orthorhombic TiGe₃O₈ (#21) / PBEsol / highest Γ-point phonon frequency of the simulation cell 808.8 1/cm / formation energy referenced to the I41/amd phases of TiO₂ and GeO₂ 13.09 meV/atom
cubic MgTaNi₂ (#225) / r2SCAN+rVV10 (remark: doubtful: it includes the strain energy of another functional's geometry) / heat of formation -0.1 eV atom⁻¹
tetragonal Ca₂InGaP₂ (#99), at 3 GPa / HISS / computed band gap E_g 0.0 eV
hexagonal Ca₂AgCuAs₂ (#187) / PBEsol / G_Hill 38.33 GPa / Hill Young's modulus E_H 96.05 GPa / stiffness matrix element C11 155.5 GPa / stiffness matrix element C12 65.06 GPa / stiffness matrix element C13 30.96 GPa / stiffness matrix element C33 73.32 GPa
zincblende mercury selenide, +2% biaxial strain in the (110) plane / SCAN / E_strain 5.329 meV/atom / average in-plane normal stress (+ tensile, − compressive) 1.509 GPa
tetragonal LaAuZnGa₂ (#119), on the lattice of LaCuZnGa2 / PBEsol / electronic density of states near the Fermi level (within about 0.2 eV) 0.348 states/eV per atom
monoclinic Ni₂Ge₃O₈ (#12) / PBEsol / bulk modulus K 159 GPa
orthorhombic B₄PAs₂Sb (#25) / GFN1-xTB (tight binding) / G_Hill 116.9 GPa / Hill Young's modulus E_H 278.2 GPa / ν_H 0.190 / H_V (empirical estimate) 17.65 GPa / polycrystalline P-wave velocity 7.581 km/s / shear sound speed (polycrystalline) 4.690 km/s